Computed values

crystal; symmetry; case; functional; remark; classical capture barrier from the configuration-coordinate curves (hole capture at charge 0) [eV]; Marcus capture barrier (hole capture at charge 0) [eV]
monoclinic HfO2; P21/c; interstitial F, net spin 2 μB at charge +1 and 1 μB at charge 0, in a metastable form at charge +1; DD-r2SCAN; "the same atoms are lower as another defect; the host also self-traps holes; from an extrapolated curve; such barriers missed their lab check, and real ones can be far lower"; 0.04; 0.04